At the DFT-r2SCAN level, tetragonal ordered ZrTa1.5Nb0.5N (No. 99) shows an E_f of -0.94 eV per atom. At the DFT-HSE06 level, orthorhombic Hf2O8TiV (No. 21) (remark: doubtful) shows a calculated E_g of 1.86 eV. At the DFT-HSE06 level, monoclinic Co4FePd8 (No. 12) (at 8 GPa) shows a calculated E_g of 0.00 eV. According to DFT-PBEsol, Ba3GeO (Pnma) (remark: doubtful: the gap is so narrow that the bands may be inverted) has a directionally averaged hole effective mass (harmonic mean) of 0.297 m₀.